First-principles data

At the rev-vdW-DF2 level, an ordered monolayer of the sulfonic acid C12H26O3S (R-SO3H → RSO3* + H*, R = dodecyl, H* on a surface anion) on unpassivated (110) face of rutile-structured SnO2 (remark: this kind of calculation missed its lab check; sensitive to the slab's thickness; at one density or more, not every molecule is bonded to the surface) shows a molecular areal density of lowest energy per molecule (candidates 2.33, 3.11 and 4.66) of 2.33 molecules/nm².

At the optB88-vdW on rev-vdW-DF2 geometries level, an ordered monolayer of the thiol C10H5F17S (R-SH → RS* + ½ H2, R = 1H,1H,2H,2H-perfluorodecyl) on clean Pt(111) (remark: this kind of calculation missed its lab check) shows a molecular areal density of lowest energy per molecule (candidates 2.5, 3 and 3.75) of 2.50 molecules/nm².

At the rev-vdW-DF2 level, an ordered monolayer of the alkyne C10H18 (Ge-H* + R-C≡CH → Ge-CH=CHR*, R = octyl) on Ge(111), with one H on each top Ge atom (remark: this kind of calculation missed its lab check) shows a packing density with the lower energy per molecule (3.61 vs. 4.81) of 4.81 molecules/nm².

At the r2SCAN+rVV10 on rev-vdW-DF2 geometries level, an ordered monolayer of the thiol C12H10S (R-SH → RS* + ½ H2, R = biphenyl-4-yl) on bare Al(111) (remark: this kind of calculation missed its lab check) shows a molecular areal density of lowest energy per molecule (candidates 3.63, 4.15 and 4.84) of 3.63 molecules/nm².

At the BEEF-vdW on rev-vdW-DF2 geometries level, an ordered monolayer of the carboxylic acid C9H18O2 (R-COOH → RCOO* + H*, R = octyl, H* on a surface anion) on bare wurtzite ZnO(10-10) (remark: this kind of calculation missed its lab check) shows a molecular areal density of lowest energy per molecule (candidates 2.98, 3.98 and 4.47) of 2.98 molecules/nm².

At the BEEF-vdW on rev-vdW-DF2 geometries level, an ordered monolayer of C6H6O (R-OH → RO* + H*, R = phenyl, H* on a surface anion) on clean GaN(10-10) (remark: this kind of calculation missed its lab check) shows a molecular areal density of lowest energy per molecule (candidates 2.43, 3.04 and 4.06) of 3.04 molecules/nm².

According to rev-vdW-DF2, an ordered monolayer of the phosphonic acid C11H26NO3P (R-PO(OH)2 → RPO3H* + ½ H2, R = 11-aminoundecyl) on bare W(110) (remark: this kind of calculation missed its lab check) has a molecular areal density of lowest energy per molecule (candidates 3.54, 4.04 and 4.72) of 4.72 molecules/nm².

At the BEEF-vdW on rev-vdW-DF2 geometries level, an ordered monolayer of C6H6O (R-OH → RO* + H*, R = phenyl, H* on a surface anion) on unpassivated (110) face of rutile-structured TiO2 (remark: this kind of calculation missed its lab check; sensitive to the slab's thickness; at one density or more, not every molecule is bonded to the surface; at one density or more, protons moved, so the layer isn't quite the equation's product) shows a molecular areal density of lowest energy per molecule (candidates 2.61, 3.49 and 5.23) of 2.61 molecules/nm².